Calculations on missing O atom near the interface of amorphous ZrO2 with amorphous Al2O3 (0.1 Å into the amorphous Al2O3 from interface 1, at a site bonded to 2 Al + 1 Zr) with HISS (remark: one site in one model; a metastable level in HSE06; the glass itself may hold the carrier; includes a wider rearrangement of the stack; not converged with the cell's size; a lower structure may be missing; the same calculation in HSE06 missed its lab check) yield a +2/+1 trap level above the valence band edge of amorphous ZrO2 of 5.33 eV.